Task: estimate the r2SCAN result for Ti₃CN₂ (Immm, no. 71) (+2.4% biaxial strain in the (010) plane).
Answer: maximum distance from C to its first-shell neighbors 2.159 Å and ε_⊥ (normal to the (010) plane) -0.981 %

Q: What does PBEsol give for SnPbGe₂ (P-4m2, no. 115)?
A: The calculated density is 6.512 g/cc, the mean nearest-neighbor separation is 2.678 Å, the lattice parameter a is 4.392 Å, the c is 6.227 Å and the average nearest-neighbor distance at the 4-coordinate Pb site is 2.720 Å.

Q: What does LDA give for AgCu₂Al₃ (Fmm2, no. 42) (+1.6% biaxial strain in the (001) plane)?
A: The density of states N(E) averaged over approximately E_F ± 0.2 eV is 0.309 states/eV per atom.

Task: estimate the PET-OMat-S (machine-learned potential) result for kesterite-type copper nickel tin selenide (+1.5% biaxial strain in the (110) plane).
Answer: V/N 23 Å3/atom

Q: What does PBEsol give for HfSi (hafnium monosilicide) (Cmcm, no. 63)?
A: The calculated density is 8.806 g/cc, the mean nearest-neighbor separation is 2.696 Å, the lattice parameter a is 3.689 Å, the lattice parameter b is 6.370 Å, the c is 6.630 Å and the average nearest-neighbor distance at the 10-coordinate Hf site is 3.017 Å.
Experimentally, HfSi (FeB type, Pnma) has a density of 10.27 g/cm³.

Q: What does PBE+D3(BJ) give for SbI₃Cl₈ (P-1, no. 2) (-0.5% uniaxial strain along [100]) (remark: doubtful)?
A: The static ε_r is 7.

Task: estimate the PBEsol result for Zr₃Al₃C₅ (P6₃/mmc, no. 194) (-4.5% biaxial strain in the (10-10) plane).
Answer: density of states N(E) averaged over approximately E_F ± 0.4 eV 0.100 states/eV per atom, E(ε) − E(0) 75.12 meV atom⁻¹ and average in-plane stress (tensile positive) -23.46 GPa

Task: estimate the rSCAN result for ZrSi (zirconium monosilicide) (Cmmm, no. 65) (started as Pmm2).
Answer: computed E_g 0.0 eV
In experiments on ZrSi (phase not stated), the band gap is 0 eV (metallic, no gap).

Q: What does PBEsol give for diamond (carbon) (+3.6% biaxial strain in the (001) plane, other dimensions held)?
A: The mean nearest-neighbor separation is 1.575 Å, the shortest C nearest-neighbour distance is 1.575 Å and the maximum distance from C to its first-shell neighbors is 1.575 Å.

Q: What does PBE+D3(BJ) give for ZnSnO₂ (P4mm, no. 99) (at 4 GPa)?
A: The computed E_g is 0.8 eV.

Q: What does rev-vdW-DF2 give for half-Heusler titanium cobalt antimonide (F-43m, no. 216)?
A: The computed E_g is 1.1 eV.

Q: What does PBEsol give for Ga6N5P (P3m1) (+2% biaxial strain in the (0001) plane)?
A: The V/N is 13 Å3/atom.

Q: What does PBE give for Ba₆GeN₂Te (P-6m2, no. 187) (+1% biaxial strain in the (0001) plane, other dimensions held)?
A: The E(ε) − E(0) is 1.216 meV atom⁻¹ and the average in-plane stress (tensile positive) is 0.598 GPa.

Task: estimate the r2SCAN result for hexagonal YGaO₃ (P6₃cm, no. 185).
Answer: elastic stiffness coefficient c44 109.7 GPa, Hill-averaged Poisson ratio 0.300, longitudinal acoustic velocity (polycrystalline average) 7.091 km/s, transverse elastic wave velocity in the polycrystal 3.789 km/s and θ_D^el 546.0 K

Q: What does HSE06 give for LiLaHfTiO₆ (F-43m, no. 216)?
A: The computed direct gap E_g,dir is 3.859 eV.

Q: What does PW91 give for Fe (elemental iron) (I4/mmm, no. 139)?
A: The total magnetic moment per atom is 0.0 μB/atom.
Measurements on Fe (bct, I4/mmm) find a saturation moment per atom of 2.2 μB (40 K, 0.8 nm film on MgO(001), Au capped, polarised neutron reflection).

Task: estimate the r2SCAN result for Ti6CN5 (P2/m) (+1.5% uniaxial strain along [010]).
Answer: V/N 10 Å3/atom

Q: What does r2SCAN give for Ge3Si7 (Cm)?
A: The computed direct gap E_g,dir is 0.967 eV.

Q: What does rSCAN give for MnPtGa₂ (Fm-3m, no. 225) (on the lattice of MnCoGa2)?
A: The total magnetic moment per atom is 0.6 μB/atom.

Q: What does r2SCAN give for SiSn (P6₃/mmc, no. 194)?
A: The calculated density is 5.407 g/cc, the mean nearest-neighbor separation is 2.828 Å, the lattice parameter a is 3.901 Å, the c is 6.842 Å and the closest interatomic contact involving tin is 2.828 Å.

Task: estimate the PBE+D3 result for GeSiS4 (I-4) (+3% uniaxial strain along [001]).
Answer: V/N 23 Å3/atom

Q: What does r²SCAN+rVV10 give for Cd₂SeTe (R3m, no. 160)?
A: The computed direct gap E_g,dir is 0.589 eV.

Task: estimate the PBEsol result for an isolated sheet of Mo₂SSe₃.
Answer: minimum optical phonon frequency ω_min at the Γ point (imaginary modes negative) 115.9 cm^-1

Task: estimate the r2SCAN result for Ru₃Cu (Pmm2, no. 25).
Answer: formation enthalpy 0.2 eV atom⁻¹